DFT results

When the SrCdZnAs₂(112̄0) surface in P3m1, no. 156 (slab thickness = 8.6 Å) is calculated with GGA-PBEsol, the surface energy σ is 0.6 J/m2.

When tetragonal zircon BiVO₄ in I4₁/amd, no. 141 is calculated with GGA-PBEsol, the computed Eg^dir is 2.503 eV.

We ran GGA-PBEsol on a neutral Ir vacancy in IrO2 in P42/mnm (24-atom cell, Ir-rich) and found that its formation enthalpy is 3.0 eV.

We ran optB88-vdW on ordered WSe₁.₅S₀.₅ in Cm, no. 8 (remark: doubtful) and found that its CBM effective mass is 0.47 m_e.

When ordered ZnSn₀.₅Si₀.₅N₂ in Pc, no. 7 is calculated with rVV10, the computed band gap is 1.6 eV.

When Y₂PtZn in P4/mmm, no. 123 is calculated with r²SCAN, the computed band gap is 0.0 eV.

When the wurtzite HgSe(112̄0) surface (slab thickness = 8.9 Å) is calculated with r²SCAN, the surface energy σ is 0.1 J/m2.

We ran MACE-MPA-0 (machine-learned potential) on ordered K₀.₅Na₁.₅TeO₃ in P3̄, no. 147 and found that its highest phonon frequency at q = 0 for the cell used in the calculation is 704.9 cm-1.

When the NiCuAl₂(110) surface in P4/mmm, no. 123 (slab thickness = 4.1 Å) is calculated with GGA-PBE, the average nearest-neighbour interatomic distance is 2.495 angstrom, the film thickness (nucleus to nucleus) is 2.155 angstrom and the shortest interatomic distance is 2.464 angstrom.

We ran WC on TaNbP2 in Pc (remark: doubtful: it includes the strain energy of another functional's geometry) and found that its formation energy referenced to the I41md phases of NbP and TaP is -0.349 meV per atom.

We ran LDA on the ordered Cd₀.₅Zn₀.₅O(010) surface in Pmc2₁, no. 26 (slab thickness = 18.0 Å) (remark: doubtful: it includes the strain energy of another functional's geometry) and found that its surface energy σ is 1.1 J/m2.

We ran TPSS on AlAs in I4̄m2, no. 119 (with -1% equibiaxial strain applied parallel to (001)) and found that its computed width of the largest electronic gap close to EF is 1.416 eV and its computed energy gap between occupied and unoccupied states is 1.416 eV. In the lab, unstrained AlAs (phase not stated) shows a band gap of 2.2 eV (at 0 or 4 K).

We ran PBE+D3(BJ) on a neutral S interstitial in 1T-NbS2 in P-3m1 (under +1% of biaxial strain in the (0001) plane, 27-atom cell, Nb-rich) and found that its formation enthalpy is 4.0 eV.

We ran GGA-PBE on CaLaSn in P63/mmc and found that its average volume per atom is 31 Å3/atom.

When 1T-PdSe₂ is calculated with GGA-PBE, the density of states within about 0.4 eV of the Fermi energy is 0.378 states/eV per atom.

When a neutral bismuth vacancy in Sr₄Bi₃ in I4̄3d, no. 220 (supercell of 28 atoms) is calculated with WC (remark: doubtful: the average over energy may be far from the value at the Fermi level itself, and can even change the other way), the density of states within about 0.4 eV of the Fermi energy is 0.211 states/eV per atom.

When boron at the silicon position (next to 1 C) in Si₇C in P4̄3m, no. 215 (1/28 substitution) is calculated with PBE+D3(BJ) (remark: doubtful), the density of states within about 0.4 eV of the Fermi energy is 0.162 states/eV per atom.

When a (110) film of CuAl (about 10 Å thick) is calculated with PBE+D3, the density of states within about 0.2 eV of the Fermi energy is 0.330 states/eV per atom.

We ran GGA-PBEsol on ordered Sc₀.₆Al₀.₂In₀.₂N in Cmcm, no. 63 (remark: doubtful) and found that its reciprocal of the direction-averaged inverse hole effective mass is 0.495 m_e.

We ran GGA-PBEsol on antimony at the germanium position in MgGeN₂ in P3m1, no. 156 (biaxially strained by +2% in the ordered crystal's own (0001) plane, 1 out of 9) and found that its unit cell dimension a is 3.273 angstrom, its c lattice constant is 5.351 angstrom, its mean separation between the doped site and its nearest neighbour (NN) is 1.938 angstrom and its lattice volume change on a per-atom basis is 0.655 %.

When the LiMoC₂(112̄0) surface in R3̄m, no. 166 (slab thickness = 9.2 Å) is calculated with GGA-PBEsol, the density of states within about 0.2 eV of the Fermi energy is 0.385 states/eV per atom.

When a (001) film of Pb (about 7 Å thick, with Ge for the outermost Pb) is calculated with revPBE, the computed band gap is 0.0 eV.

When a neutral oxygen vacancy in RbLi₆BiO₆ in R3̄m, no. 166 (28-atom supercell, elemental reference states) is calculated with MACE-MPA-0 (machine-learned potential), the formation enthalpy is 2.8 eV.

We ran PBE+D3(BJ) on NiPS₃ in C2/m, no. 12 (remark: not the ground state; doubtful: the smearing may have much effect on the result) and found that its total magnetic moment per atom is 0.4 μB per atom.

When ZrZn₃ in P6₃/mmc, no. 194 is calculated with GGA-PBEsol, the average volume per atom is 16 Å3/atom.

We ran GGA-PBEsol on La₂FeO₂S₂ in C2/m, no. 12 and found that its formation energy is -2.3 eV/atom.

When the beta-BeO(001) surface (slab thickness = 9.4 Å) is calculated with GGA-PBEsol, the surface energy σ is 1.9 J/m2.

When L10-ordered MnGa is calculated with GGA-PBE, the average volume per atom is 13 Å3/atom.

We ran PBE+D3(BJ) on germanium at the gallium position in ordered In₀.₇₅Ga₀.₂₅Se₀.₇₅S₀.₂₅ in P3m1, no. 156 (1/4 substitution) and found that its unit cell dimension a is 3.944 angstrom, its c lattice constant is 16.20 angstrom, its average distance from the impurity site to the 4 nearest atoms is 2.609 angstrom and its lattice volume change on a per-atom basis is 0.802 %.

When the (10-10) surface of anti-CdI2-type Ti2O in P-3m1 (10.3 Å film) is calculated with GGA-PBE, the electron work function is 3.6 eV.

We ran GGA-PBEsol on the (11-20) surface of NiAs-type CrSb in P63/mmc (5.9 Å film) and found that its average nearest-neighbour interatomic distance is 2.660 angstrom, its film thickness (nucleus to nucleus) is 3.923 angstrom and its shortest interatomic distance is 2.657 angstrom.

We ran WC on Ba₂N in R3̄m, no. 166 and found that its density of states within about 0.2 eV of the Fermi energy is 0.649 states/eV per atom and its Fermi velocity averaged over the Fermi surface is 2.782 10⁵ m/s.